With PET-OMat-S (machine-learned potential), we obtain for Au7Pt [I4/mmm] (remark: without LO-TO splitting) an ω_max(Γ) of 145 cm⁻¹.